DFT results

| compound | system | theory | γ_surf [J m-2] |
|---|---|---|---|
| B2 ScPd | (1 1 0) slab | DFT-PBE | 1.17 |
| marcasite RuP2 | (1 1 0) slab | r2SCAN+rVV10 | 2.27 |